cubic Cu3Au (111) on kagome CoSn (0001)
functional: r²SCAN+rVV10
work of interfacial separation: 3.41 J/m^2
shortest distance across the interface: 2.58 Å
contact potential difference Φ(Cu3Au) − Φ(CoSn): 0.280 eV

cubic LaSb (100) on cubic CdTe (100)
functional: r²SCAN+rVV10
shortest distance across the interface: 3.12 Å
dipole potential step across the interface: -0.837 eV

NbB2/AlSb (110) Schottky junction
functional: DFT (r2SCAN)
specific interfacial energy: 1.10 J/m^2

trirutile MgSb2O6 (001) grown on cubic Si (111)
functional: r²SCAN+rVV10 with HSE06 band edges
band offset VBM(MgSb2O6) − VBM(Si): -2.92 eV
band offset CBM(MgSb2O6) − CBM(Si): -0.760 eV

wurtz-stannite AgCd2GaS4 (100) on cubic SrCl2 (110)
functional: r²SCAN+rVV10
work of interfacial separation: 0.381 J/m^2
shortest distance across the interface: 2.25 Å
dipole potential step across the interface: 1.19 eV

Pm-3m LuPd(100) on P-31m CaSb2O6(10-12)
functional: r²SCAN+rVV10 with HSE06 band edges
remark: this method failed a lab check: a barrier's change between two metals on one substrate
electron barrier height: 0.0702 eV
hole barrier height: 4.73 eV

tetragonal TlInSe2 (211) grown on rhombohedral LiRhO2 (10-14)
functional: r²SCAN+rVV10 with HSE06 band edges
band offset VBM(TlInSe2) − VBM(LiRhO2): 0.420 eV
band offset CBM(TlInSe2) − CBM(LiRhO2): -2.01 eV

tetragonal NbP (101) on cubic K2PtCl6 (111)
functional: r²SCAN+rVV10
shortest distance across the interface: 2.36 Å
dipole potential step across the interface: -0.803 eV